Simulation summary

C<sub>4</sub>H<sub>5</sub>N<sub>3</sub>Se [P-1] by HSE06+D3(BJ) => calculated band gap 4.66 eV
Lu<sub>3</sub>As<sub>2</sub>Se [P-3m1] by MS-B86bl (remark: doubtful: the cell isn't fully relaxed) => density of states within about 0.2 eV of the Fermi level 0.233 states/eV per atom